Crystal & Symmetry & Theory & Result \\
\hline
ZrZn3 & P63/mmc & r2SCAN & absorptive part of the interband relative permittivity at 0.5 eV 36; absorptive part of the interband relative permittivity at 0.75 eV 29; absorptive part of the interband relative permittivity at 1 eV 37; absorptive part of the interband relative permittivity at 1.25 eV 31; absorptive part of the interband relative permittivity at 1.5 eV 23; absorptive part of the interband relative permittivity at 2 eV 16 \\
intermetallic ZrTa$_{2}$Ir$_{9}$ & P4/mmm & r2SCAN & absorptive part of the interband relative permittivity at 0.5 eV 25; absorptive part of the interband relative permittivity at 0.75 eV 22; absorptive part of the interband relative permittivity at 1 eV 25; absorptive part of the interband relative permittivity at 1.25 eV 41; absorptive part of the interband relative permittivity at 1.5 eV 25; absorptive part of the interband relative permittivity at 2 eV 21 \\
TiVSb (titanium vanadium antimonide) & Pmmn & r2SCAN & absorptive part of the interband relative permittivity at 3 eV 12; absorptive part of the interband relative permittivity at 5 eV 10 \\
intermetallic CaLa$_{2}$In & P4/mmm & r2SCAN & absorptive part of the interband relative permittivity at 3 eV 7.3; absorptive part of the interband relative permittivity at 5 eV 6.8 \\
BaGaSi & P63/mmc & r2SCAN & absorptive part of the interband relative permittivity at 0.5 eV 1.0; absorptive part of the interband relative permittivity at 0.75 eV 2.1; absorptive part of the interband relative permittivity at 1 eV 14; absorptive part of the interband relative permittivity at 1.25 eV 10; absorptive part of the interband relative permittivity at 1.5 eV 8.7; absorptive part of the interband relative permittivity at 2 eV 13 \\
intermetallic CaHf$_{2}$Pd$_{9}$ & P4/mmm & r2SCAN & absorptive part of the interband relative permittivity at 0.5 eV 17; absorptive part of the interband relative permittivity at 0.75 eV 23; absorptive part of the interband relative permittivity at 1 eV 10; absorptive part of the interband relative permittivity at 1.25 eV 5.4; absorptive part of the interband relative permittivity at 1.5 eV 8.9; absorptive part of the interband relative permittivity at 2 eV 29 \\
intermetallic Au$_{2}$HfAl & Fm$\bar{3}$m & r2SCAN & absorptive part of the interband relative permittivity at 0.5 eV 13; absorptive part of the interband relative permittivity at 0.75 eV 13; absorptive part of the interband relative permittivity at 1 eV 18; absorptive part of the interband relative permittivity at 1.25 eV 23; absorptive part of the interband relative permittivity at 1.5 eV 27; absorptive part of the interband relative permittivity at 2 eV 22 \\
Ca2Rh5GeSi2 & P4/mbm & r2SCAN & absorptive part of the interband relative permittivity at 0.5 eV 32; absorptive part of the interband relative permittivity at 0.75 eV 24; absorptive part of the interband relative permittivity at 1 eV 37; absorptive part of the interband relative permittivity at 1.25 eV 25; absorptive part of the interband relative permittivity at 1.5 eV 25; absorptive part of the interband relative permittivity at 2 eV 19 \\
Pd$_{2}$GeSb & Pmc2$_{1}$ & r2SCAN & absorptive part of the interband relative permittivity at 3 eV 12; absorptive part of the interband relative permittivity at 5 eV 7.9 \\
Sr3Fe2PdO9 & P-3m1 & r2SCAN+U & absorptive part of the interband relative permittivity at 0.5 eV 38; absorptive part of the interband relative permittivity at 0.75 eV 16; absorptive part of the interband relative permittivity at 1 eV 11; absorptive part of the interband relative permittivity at 1.25 eV 8.8; absorptive part of the interband relative permittivity at 1.5 eV 6.5; absorptive part of the interband relative permittivity at 2 eV 6.0 \\
AgZn4Al & F-43m & r2SCAN & absorptive part of the interband relative permittivity at 3 eV 10; absorptive part of the interband relative permittivity at 5 eV 2.6 \\
Ti$_{3}$TaC$_{2}$N$_{2}$ & R$\bar{3}$m & r2SCAN & absorptive part of the interband relative permittivity at 3 eV 6.3; absorptive part of the interband relative permittivity at 5 eV 9.8 \\
MnP-type MoAs & Pnma & r2SCAN & absorptive part of the interband relative permittivity at 3 eV 15; absorptive part of the interband relative permittivity at 5 eV 16 \\
intermetallic Y$_{3}$CuZn$_{2}$ & Cmmm & r2SCAN & absorptive part of the interband relative permittivity at 0.5 eV 45; absorptive part of the interband relative permittivity at 0.75 eV 23; absorptive part of the interband relative permittivity at 1 eV 21; absorptive part of the interband relative permittivity at 1.25 eV 17; absorptive part of the interband relative permittivity at 1.5 eV 15; absorptive part of the interband relative permittivity at 2 eV 14 \\
Nb2W3Mo6 & C2/m & r2SCAN & absorptive part of the interband relative permittivity at 3 eV 21; absorptive part of the interband relative permittivity at 5 eV 23 \\
SrLa2Ni & R3m & r2SCAN & absorptive part of the interband relative permittivity at 3 eV 9.1; absorptive part of the interband relative permittivity at 5 eV 2.6 \\
Sc2SbSe & R-3m & r2SCAN & absorptive part of the interband relative permittivity at 0.5 eV 13; absorptive part of the interband relative permittivity at 0.75 eV 7.8; absorptive part of the interband relative permittivity at 1 eV 7.1; absorptive part of the interband relative permittivity at 1.25 eV 7.3; absorptive part of the interband relative permittivity at 1.5 eV 8.4; absorptive part of the interband relative permittivity at 2 eV 8.2 \\
CaNiPdSi2 & I-4m2 & r2SCAN & absorptive part of the interband relative permittivity at 3 eV 10; absorptive part of the interband relative permittivity at 5 eV 6.3 \\
Ac$_{2}$C$_{2}$I & C2/c & r2SCAN+rVV10 & absorptive part of the interband relative permittivity at 3 eV 4.9; absorptive part of the interband relative permittivity at 5 eV 2.8 \\
intermetallic AuGa$_{8}$ & I4/mmm & r2SCAN & absorptive part of the interband relative permittivity at 0.5 eV 201; absorptive part of the interband relative permittivity at 0.75 eV 148; absorptive part of the interband relative permittivity at 1 eV 77; absorptive part of the interband relative permittivity at 1.25 eV 56; absorptive part of the interband relative permittivity at 1.5 eV 46; absorptive part of the interband relative permittivity at 2 eV 23 \\
intermetallic SrCaGa & Pnma & r2SCAN & absorptive part of the interband relative permittivity at 0.5 eV 63; absorptive part of the interband relative permittivity at 0.75 eV 40; absorptive part of the interband relative permittivity at 1 eV 28; absorptive part of the interband relative permittivity at 1.25 eV 18; absorptive part of the interband relative permittivity at 1.5 eV 14; absorptive part of the interband relative permittivity at 2 eV 7.6 \\
C14 FeBe$_{2}$ & P6$_{3}$/mmc & r2SCAN & absorptive part of the interband relative permittivity at 0.5 eV 47; absorptive part of the interband relative permittivity at 0.75 eV 44; absorptive part of the interband relative permittivity at 1 eV 37; absorptive part of the interband relative permittivity at 1.25 eV 30; absorptive part of the interband relative permittivity at 1.5 eV 24; absorptive part of the interband relative permittivity at 2 eV 22 \\
YMgPt$_{2}$P$_{2}$ (yttrium magnesium platinum phosphide) & P6$_{3}$/mmc & r2SCAN & absorptive part of the interband relative permittivity at 3 eV 6.8; absorptive part of the interband relative permittivity at 5 eV 6.6 \\
LaNiSn & Pnma & r2SCAN & absorptive part of the interband relative permittivity at 0.5 eV 59; absorptive part of the interband relative permittivity at 0.75 eV 26; absorptive part of the interband relative permittivity at 1 eV 17; absorptive part of the interband relative permittivity at 1.25 eV 17; absorptive part of the interband relative permittivity at 1.5 eV 19; absorptive part of the interband relative permittivity at 2 eV 17 \\